## bixbyite indium sesquioxide, N_O–Al_In, charge +2, spin 1/2, on the In site with 6 O at a mean 2.19 Å, about C1 symmetry, nucleus: In with 6 O at 2.10 to 2.28 Å, 3.18 Å from the atom with the most spin
DD-PBE0 on HSE06 geometries results
e²Qq/h of ¹¹⁵In: 197 MHz
spin density integrated over the atom's Voronoi cell: 0.005 electrons